Calculated properties

ωB97X-D3(BJ) gives the gas-phase ligand exchange Ga(C2H5)2(CH3) + Al(CH3)3 → Ga(C2H5)(CH3)2 + Al(C2H5)(CH3)2 a length of the first reactant's gallium–carbon bond undergoing reaction of 1.98 angstrom, a Mayer bond index for the Ga-C bond that reacts in the first reactant of 1.00, a first reactant's Hirshfeld charge on gallium of 0.51 e, an Al–C interatomic distance for the bond undergoing reaction in the second reactant of 1.96 angstrom, a Mayer bond order (MBO) of the reactive Al–C bond in the second reactant of 1.05 and a Hirshfeld charge on Al in the second reactant of 0.59 e.